Simulation summary

| formula | space group | theory | theoretical lowest direct G₀W₀ quasiparticle gap including SOC [eV] | theoretical energy difference between the lowest direct and fundamental quasiparticle gaps (G₀W₀ including spin–orbit coupling) [eV] |
|---|---|---|---|---|
| CdAsP | C2, #5 | G₀W₀@r2SCAN (with r2SCAN's spin-orbit coupling added) | 1.83 | 0.58 |
| pyrochlore La2Ti2O7 | Fd-3m, #227 | G₀W₀@r2SCAN (with r2SCAN's spin-orbit coupling added) | 4.67 | 0.00 |